PET-MAD-S 1.6 (machine-learned potential) run on Mg3ZnCd2S3Se3 (space group Cm) finished: shear sound speed (polycrystalline) = 2.267 km/s, Debye temperature from elastic wave velocities = 260.3 K
SevenNet-l3i5 (machine-learned potential) run on Bi8O8Te3Se (space group C2/m) finished: shear sound speed (polycrystalline) = 1.631 km/s, Debye temperature from elastic wave velocities = 199.6 K